First-principles data

Crystal; Space group; Theory; Result
Ag5AsO6; C2/m, monoclinic; r2SCAN; "unscreened Drude plasma frequency ħω_p 1.41 eV; minimum unscreened plasma energy over polarizations 1.25 eV; absorptance averaged over the solar spectrum in the opaque limit 68 %; visible light transmittance of a 10 nm film 75 %; energy width ΔE of the hyperbolic window 0.30 eV; mean imaginary part of the interband dielectric function from 800 to 2500 nm 14"
La2MgCu3; P-3m1, trigonal; r2SCAN; "unscreened Drude plasma frequency ħω_p 2.95 eV; minimum unscreened plasma energy over polarizations 2.66 eV; ħω of the lowest plasmon 11.58 eV; plasmonic quality factor −ε_1/ε_2 at 633 nm 0.28; absorptance averaged over the solar spectrum in the opaque limit 39 %; visible light transmittance of a 10 nm film 29 %"